{"formula": "an O vacancy near the interface of Al2O3 on Al0.25Ga0.75N(0001)", "case": "1.1 Å into the amorphous Al2O3 from interface 1, the Ga face, (0001), of Al0.25Ga0.75N against Al2O3, at a site bonded to 2 Al + 1 Ga", "xc": "TASK", "remark": "one site in one model; shallow levels aren't counted; a lower structure may be missing", "equilibrium trap charge state with the Fermi level at Ev of Al₀.₂₅Ga₀.₇₅N [e]": 2, "q (EF at Al₀.₂₅Ga₀.₇₅N CBM) [e]": 0.00}